Simulation summary

Task: estimate the HSE06 hybrid DFT result for the (11-20) niobium gallium carbide MAX phase surface (6.2 Å film).
Answer: computed band gap 0.00 eV